First-principles data

1. aqueous-phase [Ta(C6H4O2)2(OH)(H2O)2], pentagonal bipyramidal, singlet, ligand bound by 4 phenolic O; ligand, in any protonation state: catecholate: ωB97M-V/SMD//B3LYP-D4 with no outer waters lowest Wiberg bond order from Ta to the ligand's phenolic O 0.66, highest Wiberg bond order from Ta to the ligand's phenolic O 0.70, Ta–hydroxido Wiberg BO 0.95, smallest Ta–O(water) Wiberg bond index (WBI) 0.32, maximum Ta–OH₂ Wiberg bond index 0.36